{"compound": "CaGa2S4", "space_group": "I422", "method": "MS2", "formation enthalpy [eV atom⁻¹]": -1.2}
{"compound": "rhombohedral Ta₂Nb₂VC₅", "space_group": "R3m", "system": "under biaxial strain of -0.75% in the (0001) plane", "method": "MACE-MPA-0 (machine-learned potential)", "volume per atom [Å³/atom]": 11}
{"compound": "rhombohedral CoAu₆", "space_group": "R3̄m", "method": "GGA-PBEsol", "mean density of states in a window of roughly ±0.2 eV centred on E_F [states/eV per atom]": 0.595, "spin polarization around the Fermi energy [%]": -52.44, "maximum local spin moment [μB]": 1.814}
{"compound": "orthorhombic Cs₂TlBr₃", "space_group": "Immm", "method": "r2SCAN meta-GGA", "theoretical band-gap energy [eV]": 4.1}
{"compound": "tetragonal Zr₅PtFe₄", "space_group": "P4/mmm", "system": "ferromagnetic", "method": "rMS-RPBEl", "remark": "doubtful", "formation enthalpy [eV atom⁻¹]": -0.4}
{"compound": "hexagonal In₂Se (diindium selenide)", "space_group": "P6₃/mmc", "method": "LDA+SOC", "mean density of states in a window of roughly ±0.2 eV centred on E_F [states/eV per atom]": 0.328}
{"compound": "PtMn7", "space_group": "P-6m2", "system": "on the lattice of PtNi7", "method": "GGA-PBEsol", "mean nearest-neighbour distance [Å]": 2.433, "mean bond length between the Mn site and its 12 nearest neighbours [Å]": 2.501}
{"compound": "orthorhombic MgPb₂ZnTe₄", "space_group": "Pmm2", "method": "SCAN", "harmonic mean of the directional hole effective masses [m_e]": 0.403}
{"compound": "rhombohedral HfW₃C₂N₂", "space_group": "R3̄m", "method": "GGA-PBEsol", "volumetric mass density [g/cm^3]": 15.36, "mean nearest-neighbour distance [Å]": 2.152, "cell parameter a [Å]": 3.119, "mean bond length between the W site and its 6 nearest neighbours [Å]": 2.169}
{"compound": "triclinic CaSrP₂Te₃Se₃", "space_group": "P1", "method": "rev-vdW-DF2", "volume per atom [Å³/atom]": 31}
{"compound": "tetragonal MoFe₂Pt₃", "space_group": "P4/mmm", "system": "under biaxial strain of -2.4% in the (001) plane", "method": "PBEsol+SOC", "mean density of states in a window of roughly ±0.2 eV centred on E_F [states/eV per atom]": 0.707, "maximum local spin moment [μB]": 2.784, "magnitude of the largest atomic orbital magnetic moment [μB]": 0.071}
{"compound": "monoclinic Fe₇Co₂Al₃", "space_group": "C2/m", "method": "r2SCAN meta-GGA", "remark": "doubtful: it includes the strain energy of another functional's geometry", "formation enthalpy [eV atom⁻¹]": -0.2}